KYSiS4 [P21] by HSEsol => theoretical minimum direct energy gap 3.83 eV, density 2.79 g/cm^3, formation energy with respect to competing phases -41 meV atom⁻¹
Cu3S2 [F-43m], treated as non-magnetic by DFT-r2SCAN => average volume per atom 15.8 Å^3/atom